Computed values

* CoPSe in Pbca, no. 61, substitutional nitrogen on the selenium site, in the growth environment that most promotes this defect: r²SCAN with HSE06 band edges (remark: further charges may be stable) E_form at the VBM (q = 0) 3.30 eV, E_form at the VBM (q = -1) 3.88 eV
* O7P2Zr in Pa-3, no. 205, (100) face, O-terminated, with P beneath: r²SCAN outward displacement of the outermost O atoms relative to the slab centre -0.25 Å
* P2N6H10S in P21/c, S on N's site, site 4e at 0.17 0.62 0.68: r²SCAN+rVV10 with HSE06 band edges (0/−1) charge transition level above the VBM 3.01 eV, (0/−1) charge transition level below the CBM 2.64 eV
* Ba4NaO12Sb3 in Im-3m, no. 229, (310) face, terminated by O (out of 3 O), with O beneath and, on the other side, terminated by 2 O (out of 3 O), with Ba2Sb2O2 beneath: r²SCAN average surface energy 1.26 J m⁻², mean surface stress (f_xx + f_yy)/2 (tension positive) 0.6 N/m
* VW3 in Fm-3m, no. 225, (100) face, terminated by a half-occupied layer of VW, with 2 W beneath: r²SCAN E_vac − E_F 3.71 eV
* karrooite (MgO5Ti2) in Cmcm, no. 63, oxygen-site vacancy, Wyckoff position 8f (0, 0.05, 0.11): r²SCAN with HSE06 band edges (remark: further charges may be stable) ZPL for capture of a valence-band hole (initial charge state +1) 3.70 eV, relaxation energy for hole capture in charge state +1 0.99 eV, ⟨ħω⟩ (h⁺ capture, initial q = +1) 86 meV, S (Huang–Rhys, lower bound) for h⁺ capture at q = +1 11.5, classical NMP hole-capture barrier (initial charge state +1) 1.86 eV, peak photon energy emitted if hole capture by the +1 charge state is radiative 2.71 eV
* As4SiSnZn2 in I-4, no. 82, substitutional phosphorus on the silicon site: r²SCAN with HSE06 band edges emission FWHM at 300 K for hole capture in charge state 0 0.23 eV
* BaHf2O5 in C2/m, O vacancy, site 4i at 0.3 0 0.62, in the growth that favours it most: r²SCAN with HSE06 band edges (remark: further charges may be stable) E_form (E_F at midgap) -1.47 eV
* Ga5NSr6 in R-3c, no. 167, (10-11) face, Ga-terminated, with Sr, SrGa (out of Sr2Ga) and Sr beneath and, on the other side, Ga-terminated, with Sr, Sr (out of Sr2Ga) and Sr beneath: r²SCAN average surface energy 0.80 J m⁻², mean surface stress (f_xx + f_yy)/2 (tension positive) 0.2 N/m
* FeNiPt2 in P4/mmm, neutral Ni vacancy, Ni-rich: r²SCAN formation energy without structural relaxation 1.37 eV, net magnetic moment change Δμ -1.2 μ_B
* GeHgSe4Sr in Ama2, no. 40, (100) face, terminated by a half-occupied layer of Sr, with Se beneath: r²SCAN+rVV10 mean of the two principal surface stresses (tension positive) -0.2 N/m
* GaMg2N4P in Pmn21, no. 31, interstitial nitrogen: r²SCAN with HSE06 band edges (0/−1) charge transition level above the VBM 2.16 eV, (0/−1) charge transition level below the CBM 1.89 eV